| formula | space group | method | result |
|---|---|---|---|
| CdInSbTe | #160 | r²SCAN+rVV10 | formation energy -0.34 eV/atom |
| ScCuSi | Pnma | r²SCAN+rVV10 | magnetic moment 0.00 μB/atom |